Calculated properties

At the r²SCAN level, the zirconium nickel antimonide ZrNi4Sb (F-43m, no. 216) shows a bulk modulus of 178 GPa.

At the r²SCAN level, Ba3O6P (Cm, no. 8) shows a bulk modulus of 49 GPa.

According to r²SCAN+U, the nickel hafnium tin oxide Ni2HfSnO6 (R3, no. 146) has a bulk modulus of 196 GPa.

At the r²SCAN level, Y4Ru2Pd intermetallic (R-3m, no. 166) shows a bulk modulus of 90 GPa.